Calculated properties

MgBr2·2H2O (C2/m) was studied in r²SCAN+rVV10, where its vibrational Helmholtz free energy at 50 K equals 158 meV/atom, its vibrational Helmholtz free energy at 100 K equals 155 meV/atom, its vibrational Helmholtz free energy at 200 K equals 143 meV/atom, its vibrational Helmholtz free energy at 298 K equals 123 meV/atom, its vibrational Helmholtz free energy at 600 K equals 33 meV/atom and its vibrational Helmholtz free energy at 1000 K equals -133 meV/atom. N-type conduction in Ca<sub>3</sub>(AsO<sub>4</sub>)<sub>2</sub> (R-3m) was studied in r²SCAN with spin–orbit coupling, where its S (900 K, doping 1e+18 cm⁻³) equals -535 uV/K, its S (900 K, doping 1e+19 cm⁻³) equals -338 uV/K and its S (900 K, doping 1e+20 cm⁻³) equals -157 uV/K. NiSnF<sub>6</sub> (R-3) was studied in r²SCAN+U, where its linear thermal expansion coefficient α<sub>a</sub> at 300 K equals 35.0 ppm/°C, its axial thermal expansivity (1/b)(db/dT) at 300 K equals 35.0 ppm/°C and its c-axis CTE at 300 K equals 0.5 ppm/°C. Within r²SCAN+rVV10, KSnAs (P6<sub>3</sub>mc) (at 300 K) is found to have a heat-carrier mean free path (median) of 28 nm, a median group speed of heat-conducting phonon modes of 1.8 km s⁻¹ and a median relaxation time τ of the heat carriers of 16 ps. Within r2SCAN meta-GGA, SrMo<sub>2</sub>O<sub>4</sub>(AsO<sub>4</sub>)<sub>2</sub> (P2<sub>1</sub>/c) (at 600 K) is found to have a median group velocity of heat-carrying phonons along the direction of highest thermal conductivity of 1.6 km s⁻¹ and a median phonon scattering time for heat-carrying modes in the direction of best heat conduction of 0.82 ps. calcium ferrite-type MgAl2O4 (Pnma) (at 600 K) was studied in r2SCAN meta-GGA, where its heat-carrier mean free path (median) equals 3.0 nm, its median group speed of heat-conducting phonon modes equals 4.6 km s⁻¹ and its median relaxation time τ of the heat carriers equals 0.67 ps. Ba2CrO4 (P21/c) was studied in r²SCAN+U, where its gravimetric heat capacity at constant volume (298 K) equals 0.371 J/g·K. Within r²SCAN+rVV10, Y<sub>3</sub>SbSe<sub>6</sub> (Cmc2<sub>1</sub>) (remark: has imaginary modes; without LO-TO splitting) is found to have a highest-frequency Γ mode without LO–TO splitting of 214 cm⁻¹.